DFT results

Ge3Si4C3 in Cm, at 16 GPa by r2SCAN => volume 12.7 Å3/atom
V7Rh intermetallic in #139, biaxial ε_∥ = -1%, (001) plane by PBEsol => volume 12.7 Å3/atom
FeSn5 intermetallic in #140 by PET-OMat-S (machine-learned potential) => volume 24.5 Å3/atom
HfNb5VN7 in I4mm by r2SCAN => volume 10.7 Å3/atom
Nb6W intermetallic in #148 by r2SCAN => volume 17.6 Å3/atom
Mg4Ag3 intermetallic in #139 by PET-OMAD-S (machine-learned potential) => volume 18.3 Å3/atom
SiBi4Te7 in #164, pressurized to 8 GPa by r2SCAN+rVV10 => volume 28.6 Å3/atom
Ta8Mo in I4/mmm by SevenNet-l3i5 (machine-learned potential) => volume 18.0 Å3/atom